Calculated properties

Formula; Space group; System; Theory; Remark; Result
Al3Hf; I4/mmm; O_i–V_Hf center, Strukturbericht D0_22; r2SCAN meta-GGA; not checked against measurements; "formation energy relative to that of O's most stable site (extreme Al-rich limit, where a native defect costs no energy) 0.00 eV; formation energy relative to that of O's most stable site (extreme Hf-rich limit, where a native defect costs no energy) 1.71 eV; formation energy relative to that of O's most stable site (chemical potentials midway between their two extremes) 0.50 eV"
titanium disilicide; Cmcm; point defect O_i; RPBE; not checked against measurements; "formation energy relative to that of O's most stable site (extreme Ti-rich limit, where a native defect costs no energy) 1.10 eV; formation energy relative to that of O's most stable site (extreme Si-rich limit, where a native defect costs no energy) 1.00 eV; formation energy relative to that of O's most stable site (chemical potentials midway between their two extremes) 0.55 eV"
Al3Lu; Pm-3m; O_i–V_Lu center; r2SCAN meta-GGA; not checked against measurements; "formation energy relative to that of O's most stable site (extreme Al-rich limit, where a native defect costs no energy) 0.00 eV; formation energy relative to that of O's most stable site (extreme Lu-rich limit, where a native defect costs no energy) 2.73 eV; formation energy relative to that of O's most stable site (chemical potentials midway between their two extremes) 1.22 eV"
zirconium trialuminide; I4/mmm; O_i–V_Zr center, D0_23 structure; r2SCAN meta-GGA; not checked against measurements; "formation energy relative to that of O's most stable site (extreme Al-rich limit, where a native defect costs no energy) 0.00 eV; formation energy relative to that of O's most stable site (extreme Zr-rich limit, where a native defect costs no energy) 2.03 eV; formation energy relative to that of O's most stable site (chemical potentials midway between their two extremes) 0.62 eV"